First-principles data

M06-SX gives ZrPt2S2Te4 (P3m1) (at 1 GPa) a density of states N(E) averaged over approximately EF ± 0.2 eV of 0.160 states/eV per atom.
r2SCAN gives Cu3Ti-type SnCu3 ((001) plane strained biaxially by +0.8%) a density of states N(E) averaged over approximately EF ± 0.2 eV of 0.255 states/eV per atom, a strain energy of 0.835 meV/atom and a mean in-plane normal stress in the tension-positive convention of 1.224 GPa.
OFR2 predicts that inverse perovskite InSc3N (-3.6% [110] uniaxial strain) has a density of states N(E) averaged over approximately EF ± 0.2 eV of 0.463 states/eV per atom, a strain energy of 16.23 meV/atom and a uniaxial stress (+ tensile, − compressive) of -8.474 GPa.
N12 gives AgAu (Pmma) (on the lattice of PdAu) a density of states N(E) averaged over approximately EF ± 0.2 eV of 0.248 states/eV per atom and an average Fermi velocity of 12.10 10⁵ m/s.